Simulation summary

transition-state theory on rev-vdW-DF2//r2SCAN+rVV10 gives the reaction MoCl5 → MoCl5* (between the inhibitors) at a full inhibitor layer of butanal (bound by butanal → C4H7O* + ½ H2; 5.9 per nm²) on clean Mo(110) surface (1.54 nm² supercell, gas pressure 10 Pa) (remark: not checked against measurements; each molecule is taken to wait as the bound ion; from a constrained structure, not a true saddle; the inhibitors move aside, over an unknown barrier; the top may be a constrained point on the way into the layer; with estimated vibrations) a log10 of the rate constant of the reverse reaction in s⁻¹ at 400 °C of 3.7.

transition-state theory on optB88-vdW//r2SCAN+rVV10 predicts that the reaction [C5H7O2]* + MoCl5 → Cl* + [C5H7O2]MoCl4* at a full inhibitor layer of acetylacetone (enol) (bound by Hacac → C5H7O2* + ½ H2; 2.7 per nm²) on clean W(110) surface (1.48 nm² supercell, gas pressure 10 Pa) (remark: not checked against measurements; a lower path may exist; from a constrained structure, not a true saddle; other bonds change too; the top may be a constrained point on the way into the layer; with estimated vibrations) has a log10 of the rate constant of the reverse reaction in s⁻¹ at 400 °C of 5.9.

transition-state theory on HSE06-D3(BJ)//r2SCAN+rVV10 gives the reaction O-H* + Ir(acac)3 → O-Ir(acac)2* + Hacac (Ir(acac)3 = tris(acetylacetonato)iridium) at a full inhibitor layer of (dimethylamino)trimethylsilane (bound by SiMe3(NMe2) + H* → SiC3H9* + C2H7N; 0.7 per nm²) on SiOCH, modeled as methylated amorphous SiO2 with 2.8 Si-CH3 and 1.4 OH per nm² (1.45 nm² supercell, gas pressure 10 Pa) (remark: not checked against measurements; one patch of a glass that a learned potential made; the slab may have a lower form; with estimated vibrations) a log10 of the rate constant of the reverse reaction in s⁻¹ at 250 °C of 5.2, an Arrhenius activation energy for desorption of the gaseous product at 250 °C of 1.64 eV and a log10(k_des/s⁻¹) of the gaseous product at 250 °C of 2.0.

transition-state theory on rev-vdW-DF2//r2SCAN+rVV10 gives the reaction Ru(cymene)(chd) → C16H21Ru* + H* (by C-H scission; Ru(cymene)(chd) = (1,3-cyclohexadiene)(p-cymene)ruthenium) at a full inhibitor layer of acetylacetone (enol) (bound by Hacac → C5H7O2* + ½ H2; 2.5 per nm²) on bare Ru(0001) (1.57 nm² cell, gas at 10 Pa) (remark: not checked against measurements; a spectator ligand has slipped on or left its metal; other bonds change too; the inhibitors move aside, over an unknown barrier; with estimated vibrations) a log10 of the rate constant of the reverse reaction in s⁻¹ at 250 °C of 1.3.

transition-state theory on HSE06-D3(BJ)//r2SCAN+rVV10 predicts that the reaction [C6H13S]* + HfCp(NMe2)3 → NMe2* + [C6H13S]Hf(C5H5)(NMe2)2 (HfCp(NMe2)3 = (cyclopentadienyl)tris(dimethylamido)hafnium) at a full inhibitor layer of hexanethiol (bound by HexSH + OH* → C6H13S* + H2O; 4.2 per nm²) on non-crystalline HfO2 with 6.7 surface OH groups per square nanometer (1.19 nm² supercell, gas pressure 10 Pa) (remark: not checked against measurements; a higher saddle may lie on the way; from a constrained structure, not a true saddle; in the adsorbed product the ligand only bridges to the surface; one patch of a glass that a learned potential made; other bonds change too; with estimated vibrations) has a log10 of the rate constant of the reverse reaction in s⁻¹ at 250 °C of 11.0.

transition-state theory on r2SCAN+rVV10 gives the reaction MoCl5 → MoCl4* + Cl* at a full inhibitor layer of butylphosphonic acid (bound by BuPO3H2 → PC4H10O3* + H*; 3.8 per nm²), less one molecule per cell, on bare C54-TiSi2(001) (1.57 nm² cell, gas at 10 Pa) (remark: not checked against measurements; an unconfirmed saddle; other bonds change too; the slab has a lower form; with estimated vibrations) a log10 of the rate constant of the reverse reaction in s⁻¹ at 400 °C of 6.2 and a log10 of the reactive uptake coefficient at 400 °C of 0.0.

transition-state theory on optB88-vdW//r2SCAN+rVV10 predicts that the reaction Ru(EtCp)(dmpd) → Ru(EtCp)* + dmpd* (Ru(EtCp)(dmpd) = (2,4-dimethylpentadienyl)(ethylcyclopentadienyl)ruthenium) at a full inhibitor layer of bis(dimethylamino)dimethylsilane (bound by SiMe2(NMe2)2 → SiC4H12N* + C2H6N*; 1.1 per nm²), less one molecule per cell, on clean (100) surface of TiN (1.78 nm² supercell, gas pressure 10 Pa) (remark: not checked against measurements; from a constrained structure, not a true saddle; with estimated vibrations) has a log10 of the rate constant of the reverse reaction in s⁻¹ at 250 °C of -11.8 and a log10 of the reactive uptake coefficient at 250 °C of -16.9.

transition-state theory on optB88-vdW//r2SCAN+rVV10 predicts that the reaction O-H* + HfCl4 → O-HfCl3* + HCl on native-oxide model for ruthenium consisting of a disordered RuO2 layer on Ru(0001) with 3.8 OH per square nanometre (1.57 nm² supercell, gas pressure 10 Pa) (remark: r2SCAN+rVV10 missed its lab check on sticking probabilities; a structure isn't fully relaxed; its electronic state is in doubt; one patch of a glass that a learned potential made; with estimated vibrations) has a log10 of the rate constant of the reverse reaction in s⁻¹ at 250 °C of 12.5 and a log10 of the reactive uptake coefficient at 250 °C of 0.0.

transition-state theory on rev-vdW-DF2//r2SCAN+rVV10 gives the reaction O-H* + Zr(NMe2)4 → O-Zr(NMe2)3* + HNMe2 (Zr(NMe2)4 = tetrakis(dimethylamido)zirconium) on non-crystalline Al2O3 with 7.2 surface OH groups per square nanometer (1.11 nm² supercell, gas pressure 10 Pa) (remark: this method missed its lab check on sticking probabilities; crowded by its periodic images; one patch of a glass that a learned potential made; the slab has a lower form) a log10 of the rate constant of the reverse reaction in s⁻¹ at 250 °C of 5.5 and a log10 of the reactive uptake coefficient at 250 °C of 0.0.

transition-state theory on r2SCAN+rVV10 gives the reaction RuO4 → RuO4* (between the inhibitors) at a full inhibitor layer of butanoic acid (bound by nPrCOOH → C4H7O2* + ½ H2; 6.1 per nm²), less one molecule per cell, on clean Cu(111) surface (1.48 nm² supercell, gas pressure 10 Pa) (remark: not checked against measurements; from a constrained structure, not a true saddle; the inhibitors move aside, over an unknown barrier; the top may be a constrained point on the way into the layer; with estimated vibrations) a log10 of the rate constant of the reverse reaction in s⁻¹ at 250 °C of -11.7 and a log10 of the reactive uptake coefficient at 250 °C of 0.0.

transition-state theory on rev-vdW-DF2//r2SCAN+rVV10 predicts that the reaction C11H19O2* + H2 → Hthd + H* at a full inhibitor layer of 2,2,6,6-tetramethyl-3,5-heptanedione (enol) (bound by Hthd + NH2* → C11H19O2* + NH3; 1.7 per nm²) on amorphous Si3N4 with 4.3 NH2 and 4.3 NH per nm² (1.16 nm² cell, gas at 10 Pa) (remark: r2SCAN+rVV10 missed its lab check on layers' densities and losses; crowded by its periodic images; its edge-sharing tetrahedra may be unusually reactive; one patch of a glass that a learned potential made; the slab has a lower form) has a log10 of the rate constant of the reverse reaction in s⁻¹ at 250 °C of -2.3 and a log10 of the reactive uptake coefficient at 250 °C of -21.9.

transition-state theory on HSE06-D3(BJ)//r2SCAN+rVV10 gives the reaction O-H* + HfCp2Me2 → O-Hf(C5H5)2Me* + CH4 (HfCp2Me2 = bis(cyclopentadienyl)dimethylhafnium) on amorphous WO3 with an OH density of 4.1 nm⁻², as a model of native W oxide (1.46 nm² supercell, gas pressure 10 Pa) (remark: r2SCAN+rVV10 missed its lab check on sticking probabilities; a lower path may exist; one patch of a glass that a learned potential made) a log10 of the rate constant of the reverse reaction in s⁻¹ at 250 °C of -11.6 and a log10 of the reactive uptake coefficient at 250 °C of 0.0.

transition-state theory on rev-vdW-DF2//r2SCAN+rVV10 gives the reaction Mo(PhEt)2 → C16H19Mo* + H* (by C-H scission; Mo(PhEt)2 = bis(ethylbenzene)molybdenum) on clean Pt(111) surface (1.07 nm² supercell, gas pressure 10 Pa) (remark: this method missed its lab check on sticking probabilities; crowded by its periodic images; its electronic state is in doubt; with estimated vibrations) a log10 of the rate constant of the reverse reaction in s⁻¹ at 250 °C of 2.5.